First-principles data

At the HISS level, GaIn2PSb2(100) surface (space group I-4m2, no. 119) (10.9 Å film) shows a calculated bandgap of 1.23 eV.

At the PBEsol level, Mg3CaF8 (space group Pm-3m, no. 221) shows a calculated bandgap of 6.17 eV.

According to HSE06, CdPb5S6(010) surface (space group C2/m, no. 12) (6.2 Å film) has a calculated bandgap of 0.23 eV.

According to HSE06, ZnHgSeTe(110) surface (space group Pmn21, no. 31) (7.7 Å film) has a calculated bandgap of 1.94 eV.